First-principles data

r²SCAN run on half-Heusler ZrIrAs (space group F-43m) finished: K0 = 170 GPa
r²SCAN run on Ti3SnH2 (space group P42/mmc) (remark: the magnetic order is undecided) finished: magnetic moment = 0.2 Bohr magnetons per atom
r2SCAN+rVV10 run on Ta11W3Pt2S2 (space group P4mm) finished: volume = 17 Å³ per atom
GGA-PBE run on NaTa2H7 (space group Cmcm) finished: calculated energy gap = 0.0 eV
r2SCAN+rVV10 run on Rb2Ti5O8N2 (space group Cm) finished: shear modulus of elasticity = 54 GPa, elastic modulus = 135 GPa
HSE run on InNb(PO4)2 (space group C2/m) finished: calculated Eg (direct) = 2.78 eV
r2SCAN+U run on KVF6 (space group Fm-3m) finished: E_f = -3.0 eV/atom
GGA-PBEsol run on CsTlHfO3 (space group Cmcm) finished: αK_T (PBEsol, 300 K) = 1.97 MPa/K